Simulation summary

| Compound | Case | Theory | Remark | Ionization potential [eV] |
|---|---|---|---|---|
| SnSSe | sheet, -1.5% uniaxial strain in its plane, at right angles to a shortest lattice vector | DFT-r2SCAN | doubtful | 6.57 |
| germanium selenide | sheet | HSE03 | - | 4.41 |
| ordered In0.5Ga0.5S | sheet, +0.5% biaxial strain in its plane | optB86b-vdW | doubtful | 6.67 |
| ordered AlTe0.25Se0.5S0.25 | sheet, +2% uniaxial strain in its plane, at right angles to a shortest lattice vector | PBE0@PBE | doubtful | 6.08 |
| bismuth tellurochloride | sheet, +1.6% uniaxial strain along a shortest lattice vector, other dimensions held | PBE+D3 | doubtful | 6.02 |
| germanium monosulfide | sheet, +1% biaxial strain in its plane | PBEsol+D3(BJ) | doubtful: it relaxed to a cell whose proportions differ from the given one's by over 8% | 4.84 |
| Al6Se5S | sheet, +0.5% biaxial strain in its plane | DFT-PBEsol | - | 5.93 |
| WS2 | sheet, +2% biaxial strain in its plane | DFT-PBE | - | 5.61 |
| PbSnBr4 | sheet | DFT-PBE | - | 6.54 |
| Mo2S3Se | sheet, +0.75% uniaxial strain along a shortest lattice vector | DFT-PBE | doubtful | 5.54 |
| Bi2CdS4 | sheet | WC | - | 6.16 |
| indium monotelluride | sheet, on the lattice of InSe | DFT-PBEsol | - | 4.81 |
| ZrSnS4 | sheet, +0.8% uniaxial strain in its plane, at right angles to a shortest lattice vector | DFT (LDA) | - | 6.75 |
| zirconium disulfide | sheet, on the lattice of SnS2 | HSE06@PBE | - | 7.04 |
| CuAuO4Br2 | sheet | DFT-HSE06 | - | 7.44 |
| MoW2S4Se2 | sheet, +1.5% biaxial strain in its plane | DFT-PBEsol | doubtful | 5.88 |
| aluminum phosphide | sheet | rSCAN | - | 5.60 |
| ordered InSe0.5S0.5 | sheet | DFT-HSE06 | doubtful | 6.63 |
| GeBi2Se2Te2 | sheet | SCAN | doubtful | 5.95 |
| GeBi2Te4 | sheet | revPBE | doubtful | 4.55 |
| ordered AlSe0.5S0.5 | sheet, +1.5% biaxial strain in its plane | PBE+D3 | - | 5.94 |
| GaTe | sheet, +3% biaxial strain in its plane | DFT-HSE06 | - | 5.59 |
| PtSnS4 | sheet, +1% uniaxial strain along a shortest lattice vector | DFT-r2SCAN | - | 6.45 |
| antimony triiodide | sheet | PW91 | - | 6.12 |